DFT results

With SOGGA, we obtain for Mn substituting for Fe (site 1 of 3) in Fe3Co2Ni3 (space group P3m1) (8.33% Mn) (remark: doubtful) a density of states within about 0.4 eV of the Fermi level of 1.196 states/eV per atom, a spin polarisation near the Fermi level of -26.31 %, a net spin moment of the cell of 41.4 μB and a largest spin moment on one atom of 2.346 μB. With HSE, we obtain for intermetallic MoCo₂ (space group P6₃/mmc) a density of states within about 0.4 eV of the Fermi level of 0.858 states/eV per atom. Calculations on a neutral vacancy on the chromium sublattice in intermetallic CrPd₂Au (space group P4/mmm) (periodic cell with 32 atoms) with r²SCAN yield a density of states within about 0.4 eV of the Fermi level of 0.887 states/eV per atom, a spin polarisation near the Fermi level of 48.97 %, a net spin moment of the cell of 25.43 μB and a largest spin moment on one atom of 3.682 μB. Calculations on a neutral vacancy on the selenium sublattice (3-fold site) in Ti₄MnSe₈ (titanium manganese selenide) (space group I-4m2) (periodic cell with 26 atoms) with r²SCAN yield a density of states within about 0.4 eV of the Fermi level of 0.357 states/eV per atom, a spin polarisation near the Fermi level of 76.46 %, a net spin moment of the cell of 16 μB and a largest spin moment on one atom of 4.325 μB. Calculations on neutral nitrogen in an interstitial position in HfTa₄Nb₂C₇ (hafnium tantalum niobium carbide) (space group C2/m) (periodic cell with 28 atoms) with DFT-LDA yield a density of states within about 0.4 eV of the Fermi level of 0.295 states/eV per atom. With GGA-PBEsol, we obtain for Y substituting for Ba in Ba2Ti6O13 (space group C2/m) (1 in 4) a density of states within about 0.4 eV of the Fermi level of 0.305 states/eV per atom. With HSEsol, we obtain for carbon-site oxygen (site 1 of 2) in Hf₈C₄N (space group R-3m) (1 of 8 replaced) a density of states within about 0.4 eV of the Fermi level of 0.292 states/eV per atom. With DFT-LDA, we obtain for germanium-site indium in SnCoGe (tin cobalt germanide) (space group F-43m) (1 of 8 replaced) a density of states within about 0.4 eV of the Fermi level of 0.637 states/eV per atom. Calculations on intermetallic CuFeCoSn₂ (space group Pmma) with GGA-PBEsol yield a density of states within about 0.4 eV of the Fermi level of 0.876 states/eV per atom, a spin polarisation near the Fermi level of -18.90 %, a shear modulus (Hill average) of 69.22 GPa, a Young's modulus (Hill average) of 177.6 GPa, a highest zone-centre vibration of the computed cell of 291.6 cm⁻¹ and a largest spin moment on one atom of 1.414 μB. With r²SCAN, we obtain for a neutral vacancy on the gallium sublattice (site 3 of 3) in intermetallic MgLa₂Au₃Ga₄ (space group P-4m2) (periodic cell with 30 atoms) a density of states within about 0.4 eV of the Fermi level of 0.487 states/eV per atom. With optB86b-vdW, we obtain for Ag substituting for Ru in TaMoRu3Pt3 (space group P-6m2) (1 in 9) a density of states within about 0.4 eV of the Fermi level of 0.646 states/eV per atom. With GGA-PBEsol, we obtain for molybdenum-site rhenium in VMoC (vanadium molybdenum carbide) (space group P3m1) (with 16.7% rhenium) a density of states within about 0.4 eV of the Fermi level of 0.484 states/eV per atom. Calculations on HfMoSi (hafnium molybdenum silicide) (space group P-62m) with r²SCAN yield a density of states within about 0.4 eV of the Fermi level of 0.829 states/eV per atom. With r2SCAN+SOC, we obtain for As substituting for Ir in L10 VIr (space group P4/mmm) (1 in 16) a density of states within about 0.4 eV of the Fermi level of 0.941 states/eV per atom. Calculations on germanium-site silicon in Hf₃Ti₂Ge₃ (hafnium titanium germanide) (space group P6₃/mcm) (1 of 12 replaced) with GGA-PBEsol yield a density of states within about 0.4 eV of the Fermi level of 0.554 states/eV per atom. With HSE, we obtain for TiWCr₂N₂ (titanium tungsten chromium nitride) (space group P4mm) a density of states within about 0.4 eV of the Fermi level of 0.298 states/eV per atom. Calculations on tellurium-site bismuth (site 3 of 3) in Hf₂Nb₂S₅Te₃ (space group Pm) (1 of 6 replaced) with MGGAC (remark: doubtful: the average over energy may be far from the value at the Fermi level itself, and can even change the other way) yield a density of states within about 0.4 eV of the Fermi level of 0.463 states/eV per atom. With HSE, we obtain for Lu substituting for Cr (3-fold site) in Cr23C6 (space group Fm-3m) (1 in 23) a density of states within about 0.4 eV of the Fermi level of 0.404 states/eV per atom. Calculations on intermetallic Hf₃Rh₂Al₃ (space group P-62m) with optB88-vdW yield a density of states within about 0.4 eV of the Fermi level of 0.514 states/eV per atom. With HSE, we obtain for neutral boron in an interstitial position in Zr₄NbCN₄ (space group R-3m) (periodic cell with 30 atoms) a density of states within about 0.4 eV of the Fermi level of 0.251 states/eV per atom. Calculations on antimony-site silicon (next to 2 Au and 3 Se) in AuSb₃Se₃ (space group P2₁/m) (1 of 12 replaced) with HISS yield a density of states within about 0.4 eV of the Fermi level of 0.252 states/eV per atom. With r2SCAN+SOC, we obtain for aluminum-site germanium in intermetallic SrTiPt₂Al (space group I-4m2) (1 of 5 replaced) a density of states within about 0.4 eV of the Fermi level of 0.786 states/eV per atom. With GGA-PBEsol, we obtain for IrPt3B8 (space group Fmm2) a density of states within about 0.4 eV of the Fermi level of 0.321 states/eV per atom. With r²SCAN, we obtain for titanium-site manganese (3-fold site) in Hf₂Ti₃N₄ (hafnium titanium nitride) (space group P-3m1) (1 of 12 replaced) a density of states within about 0.4 eV of the Fermi level of 0.397 states/eV per atom, a spin polarisation near the Fermi level of 0.34 % and a largest spin moment on one atom of 3.509 μB. With r²SCAN, we obtain for FeCu₄S₄ (iron copper sulfide) (space group I-42m) a density of states within about 0.4 eV of the Fermi level of 0.353 states/eV per atom, a spin polarisation near the Fermi level of 61.91 % and a largest spin moment on one atom of 3.273 μB. With MS0, we obtain for Hf₄SnC₂Se (space group P-6m2) a density of states within about 0.4 eV of the Fermi level of 0.283 states/eV per atom. Calculations on GeTe₂ (germanium ditelluride) (space group P-3m1) with GGA-PBEsol yield a density of states within about 0.4 eV of the Fermi level of 0.594 states/eV per atom. Calculations on LaAl3Ge2 (space group P63/mmc) with r²SCAN yield a density of states within about 0.4 eV of the Fermi level of 0.380 states/eV per atom. With GGA-PBEsol, we obtain for Ti₂Ir₂Co₂GaAl (space group P-4m2) a density of states within about 0.4 eV of the Fermi level of 0.523 states/eV per atom, a spin polarisation near the Fermi level of 37.48 % and a largest spin moment on one atom of 0.927 μB. With SCAN, we obtain for a neutral Mg-on-Co antisite in MgRhCoSi (space group F-43m) (32-atom cell) a density of states within about 0.4 eV of the Fermi level of 0.391 states/eV per atom. Calculations on bismuth-site lead in Ca₂BiAs (calcium bismuth arsenide) (space group P4/mmm) (1 of 8 replaced) with OFR2 yield a density of states within about 0.4 eV of the Fermi level of 0.409 states/eV per atom. Calculations on intermetallic W₂Mo₈Cr (space group C2/m) with DFT-LDA yield a density of states within about 0.4 eV of the Fermi level of 0.679 states/eV per atom.